Computed values

DFT-PBEsol predicts that gallium-site bismuth in Ta$_2$GaC MAX phase (1 out of 8) has a density of states within about 0.4 eV of the Fermi level of 0.391 states/eV per atom.
DFT-r2SCAN gives aluminum-site silicon in Al3 Hf2 W1 in R$\bar{3}$m, no. 166 (1 out of 12) a density of states within about 0.4 eV of the Fermi level of 0.546 states/eV per atom.
rev-vdW-DF2 gives neutral antisite manganese on the yttrium sublattice in Co4 Mn1 Y1 in F$\bar{4}$3m, no. 216 (24-atom supercell) a density of states within about 0.4 eV of the Fermi level of 1.145 states/eV per atom, a spin polarisation near the Fermi level of -56.35 %, a net spin moment of the cell of 41.96 μB and a largest spin moment on one atom of 3.594 μB.
DFT-HSE06 gives lanthanum-site potassium in Bi5 La3 Ti1 in P6$_3$/mcm, no. 193 (1 out of 12) (remark: doubtful) a density of states within about 0.4 eV of the Fermi level of 0.300 states/eV per atom.
v2-sregTM gives C5 Ge3 Si4 Sn4 in P1, no. 1 (remark: doubtful) a density of states within about 0.4 eV of the Fermi level of 0.104 states/eV per atom.
r2SCAN+SOC predicts that Al8 Ir1 Pt4 Rh1 in P2/m, no. 10 has a density of states within about 0.4 eV of the Fermi level of 0.144 states/eV per atom and an energy of mixing from RhPt2Al4 and IrPt2Al4 in the R-3m structure of 0.519 meV/atom.
DFT-PBEsol gives Ni1 Pt1 Y1 in P31m, no. 157 a density of states within about 0.4 eV of the Fermi level of 0.678 states/eV per atom.
r2SCAN+rVV10 predicts that molybdenum-site tungsten in Mo1 Nb4 Si3 in C2/c, no. 15 (1 out of 4) has a density of states within about 0.4 eV of the Fermi level of 0.544 states/eV per atom.
r2SCAN+rVV10 gives vanadium-site gold in C1 Ga1 V2 in P6$_3$/mmc, no. 194 (1 out of 16) a density of states within about 0.4 eV of the Fermi level of 0.584 states/eV per atom.
r2SCAN+D4+SOC predicts that Ag2 Au6 Zn3 in C2/m, no. 12 has a density of states within about 0.4 eV of the Fermi level of 0.250 states/eV per atom.
DFT-r2SCAN predicts that neutral antisite tungsten on the cobalt sublattice (site 1 of 4) in Co9 Nb2 W1 in P4/mmm, no. 123 (48-atom supercell) has a density of states within about 0.4 eV of the Fermi level of 0.785 states/eV per atom.
HSE03 predicts that Zr5Zn in P4/mmm has a density of states within about 0.4 eV of the Fermi level of 1.031 states/eV per atom, a shear modulus (Hill average) of 41.47 GPa, a Young's modulus (Hill average) of 108.4 GPa, an elastic constant C11 of 149.4 GPa, an elastic constant C12 of 50.90 GPa and an elastic constant C13 of 82.04 GPa.
r2SCAN+rVV10 predicts that Hf2 Ni3 in Cmce, no. 64 has a density of states within about 0.4 eV of the Fermi level of 0.865 states/eV per atom.
DFT-r2SCAN gives titanium-site magnesium in La3 Sb5 Ti1 in P6$_3$/mcm, no. 193 (1 out of 4) a density of states within about 0.4 eV of the Fermi level of 0.347 states/eV per atom.
HSE12s gives Si7 Zr10 in P$\bar{3}$1m, no. 162 a density of states within about 0.4 eV of the Fermi level of 0.474 states/eV per atom.
r2SCAN+SOC predicts that Bi1 Sc2 Te1 in C2/m, no. 12 has a density of states within about 0.4 eV of the Fermi level of 0.604 states/eV per atom.
DFT-r2SCAN predicts that a neutral missing manganese atom in dimanganese nitride in P$\bar{3}$1m, no. 162 (27-atom supercell) has a density of states within about 0.4 eV of the Fermi level of 0.533 states/eV per atom, a spin polarisation near the Fermi level of -4.94 %, a net spin moment of the cell of 42.65 μB and a largest spin moment on one atom of 2.749 μB.
SG4 gives gold-site tin in Au2 Nb3 in I4/mmm, no. 139 (1 out of 10) a density of states within about 0.4 eV of the Fermi level of 0.596 states/eV per atom.
DFT-HSE06 predicts that iridium-site magnesium (site 1 of 2) in Ir1 Ta1 in Pmma, no. 51 (1 out of 12) has a density of states within about 0.4 eV of the Fermi level of 0.618 states/eV per atom.
r2SCAN+rVV10 predicts that zinc-site nickel (14-fold site) in Ga1 Pd4 Sn1 Zn2 in P4/mmm, no. 123 (1 out of 8) has a density of states within about 0.4 eV of the Fermi level of 0.397 states/eV per atom.
DFT-HSE06 predicts that Sn substituting for Ge in TiNi3Ge2 in P63/mmc (1 in 12) has a density of states within about 0.4 eV of the Fermi level of 0.486 states/eV per atom.
DFT-r2SCAN predicts that iron(II,III) oxide in Fd$\bar{3}$m, no. 227 has a density of states within about 0.4 eV of the Fermi level of 0.479 states/eV per atom, a spin polarisation near the Fermi level of -99.90 % and a largest spin moment on one atom of 3.962 μB. Experimentally, it has an ordered moment of 4 μB (powder, for Fe, 298 K, A (tetrahedral) site, room temperature uncertain).
OFR2 gives B1 Nb5 Si3 in P6$_3$/mcm, no. 193 a density of states within about 0.4 eV of the Fermi level of 0.459 states/eV per atom.
DFT-HSE06 gives O1 Si3 Ti5 in P6$_3$/mcm, no. 193 a density of states within about 0.4 eV of the Fermi level of 0.364 states/eV per atom, a shear modulus (Hill average) of 130.5 GPa, a Young's modulus (Hill average) of 315.6 GPa, an elastic constant C11 of 368.3 GPa, an elastic constant C12 of 113.5 GPa and an elastic constant C13 of 81.05 GPa.